Formula, Symmetry, System, Functional, Result
HgGe4Te5, P3m1, (11-20) face, r2SCAN+rVV10, surface energy γ 0.41 J m⁻²
Al2GeS, I-42d, -, "AMSET without the carriers' screening of phonons (r2SCAN's bands fitted to HSE06's, with spin-orbit coupling)", "fraction of hole scattering due to polar phonons in the pure crystal at 900 K 89 %; AMSET peak σS² along the most favorable axis divided by σS² along the least favorable axis at equal p-type doping and 900 K 1.2; (S²σ)_max for hole doping along the highest-PF axis (AMSET, T = 900 K) 43.7 μW/(cm K²); σ (p = 10¹⁹ cm⁻³, 900 K, AMSET) 9 S/cm; hole mobility at p = 10¹⁹ cm⁻³ and 900 K (AMSET) 6 cm² V⁻¹ s⁻¹"
Si4BC4P, R3m, -, r2SCAN+rVV10, atomic volume 10.6 Å^3/atom
AgTaO3, R-3c, -, r2SCANh, magnetization M 0.00 μ_B/atom
GaVO4, C2/m, -, r2SCAN+U, high-frequency dielectric constant ε∞ 5.08; lowest optical phonon frequency ω_opt(Γ) 98 cm^-1; highest zone-centre vibrational frequency including the LO shift 1058 cm^-1; frequency of the softest polar mode 130 cm^-1; static birefringence 4.49
SnGe2O6, P321, (10-10) face, r²SCAN, surface energy γ 1.49 J m⁻²
orthorhombic MgSiN2, Pna21, -, G0W0 from r2SCAN, "computed Eg,dir − Eg (G0W0, no excitonic effects) 0.45 eV"
CsAgSiTe3, Cmme, -, r2SCAN+rVV10, atomic volume 37.2 Å^3/atom
Mg2ZnGa, I4/mcm, (411) face, r²SCAN, surface energy γ 0.76 J m⁻²
NaTaMoO6, P1, -, r2SCAN+U, ΔHf -2.47 eV per atom
SnGe3B12, Ima2, -, HSE, computed energy gap 1.71 eV
CsCdAuTe2, Cccm, -, r2SCANh, computed energy gap 2.71 eV